Computed values

| compound | case | method | local magnetic moment on the solute atom [μ_B] | defect-induced magnetic moment change ΔM [μ_B] |
|---|---|---|---|---|
| Ni | (Mo$_\text{Ni}$–Va$_\text{Ni}$) defect complex, lowest-energy structure on the migration pathway | DFT (PBEsol) | -0.2 | -5.4 |